First-principles data

When Mg2AlSbO6 (R3) is calculated with r2SCAN, the Sb quadrupolar coupling constant CQ (absolute value) is 7.53 MHz and the frequency of the uppermost Sb NQR line is 2.26 MHz.
We ran r2SCAN on Hf2CrAl (P4/mmm) and found that its Cr quadrupolar coupling constant CQ (absolute value) is 14.4 MHz, its frequency of the uppermost Cr NQR line is 7.19 MHz, its EFG tensor eigenvalue Vzz for Al is -0.45 ×10²¹ V/m², its asymmetry parameter of the electric field gradient at Al is 0.00, its Al quadrupolar coupling constant CQ (absolute value) is 1.60 MHz and its frequency of the uppermost Al NQR line is 0.480 MHz.
We ran r²SCAN+U on MgTiSn(PO4)3 (R3c) and found that its Ti quadrupolar coupling constant CQ (absolute value) is 55.0 MHz, its frequency of the uppermost Ti NQR line is 11.8 MHz, its EFG tensor eigenvalue Vzz for Sn is 0.65 ×10²¹ V/m², its asymmetry parameter of the electric field gradient at Sn is 0.00, its EFG tensor eigenvalue Vzz for P is 1.93 ×10²¹ V/m² and its asymmetry parameter of the electric field gradient at P is 0.70.
We ran r2SCAN on Rh2ZnGa (Pmma) and found that its Ga quadrupolar coupling constant CQ (absolute value) is 5.51 MHz and its frequency of the uppermost Ga NQR line is 2.81 MHz.
When LaIrGeSi2 (I4mm) is calculated with r2SCAN, the Ge quadrupolar coupling constant CQ (absolute value) is 38.6 MHz, the frequency of the uppermost Ge NQR line is 6.43 MHz, the EFG tensor eigenvalue Vzz for Si is 6.38 ×10²¹ V/m² and the asymmetry parameter of the electric field gradient at Si is 0.28.
When HfZr2Cu3Al3 (Amm2) is calculated with r2SCAN, the Zr quadrupolar coupling constant CQ (absolute value) is 37.3 MHz and the frequency of the uppermost Zr NQR line is 10.5 MHz.
We ran r²SCAN+rVV10 on NaBaBSe3 (C2/m) and found that its B quadrupolar coupling constant CQ (absolute value) is 2.19 MHz and its frequency of the uppermost B NQR line is 1.10 MHz.
We ran r2SCAN on Ba2Pt6ZnSn (C2/m) and found that its Zn quadrupolar coupling constant CQ (absolute value) is 29.5 MHz, its frequency of the uppermost Zn NQR line is 8.78 MHz, its EFG tensor eigenvalue Vzz for Sn is -20.5 ×10²¹ V/m² and its asymmetry parameter of the electric field gradient at Sn is 0.28.
When KTlMoCl6 (P-31c) is calculated with r²SCAN+U+rVV10, the Cl quadrupolar coupling constant CQ (absolute value) is 24.7 MHz and the frequency of the uppermost Cl NQR line is 12.5 MHz.
We ran r²SCAN+U on BaAc2Mn2O7 (I4/mmm) and found that its Mn quadrupolar coupling constant CQ (absolute value) is 14.1 MHz, its frequency of the uppermost Mn NQR line is 4.23 MHz, its EFG tensor eigenvalue Vzz for Ac is -24.7 ×10²¹ V/m² and its asymmetry parameter of the electric field gradient at Ac is 0.00.
When Ba2SrWO6 (I4/m) is calculated with r2SCAN, the Sr quadrupolar coupling constant CQ (absolute value) is 3.01 MHz, the frequency of the uppermost Sr NQR line is 0.502 MHz, the EFG tensor eigenvalue Vzz for W is 1.70 ×10²¹ V/m² and the asymmetry parameter of the electric field gradient at W is 0.00.
When RhIr2Zn3Ga3 (P-62m) is calculated with r2SCAN, the Ga quadrupolar coupling constant CQ (absolute value) is 35.1 MHz and the frequency of the uppermost Ga NQR line is 18.8 MHz.
We ran r2SCAN on Hf3Zr3MnSn2 (P-62m) and found that its Zr quadrupolar coupling constant CQ (absolute value) is 8.10 MHz, its frequency of the uppermost Zr NQR line is 2.24 MHz, its EFG tensor eigenvalue Vzz for Mn is 4.92 ×10²¹ V/m², its asymmetry parameter of the electric field gradient at Mn is 0.00, its Mn quadrupolar coupling constant CQ (absolute value) is 39.2 MHz and its frequency of the uppermost Mn NQR line is 11.8 MHz.
We ran r2SCAN on Sc2ZrRu5Si2 (P4/mbm) and found that its Zr quadrupolar coupling constant CQ (absolute value) is 9.61 MHz, its frequency of the uppermost Zr NQR line is 2.88 MHz, its EFG tensor eigenvalue Vzz for Si is 0.54 ×10²¹ V/m² and its asymmetry parameter of the electric field gradient at Si is 0.45.
When C8H7NS (P2_1) is calculated with r²SCAN+rVV10, the S quadrupolar coupling constant CQ (absolute value) is 42.3 MHz and the frequency of the uppermost S NQR line is 23.3 MHz.
We ran r2SCAN on Zr4CuInN2 (P-6m2) and found that its In quadrupolar coupling constant CQ (absolute value) is 450 MHz, its frequency of the uppermost In NQR line is 75.0 MHz, its EFG tensor eigenvalue Vzz for N is -0.35 ×10²¹ V/m², its asymmetry parameter of the electric field gradient at N is 0.00, its N quadrupolar coupling constant CQ (absolute value) is 0.171 MHz and its frequency of the uppermost N NQR line is 0.129 MHz.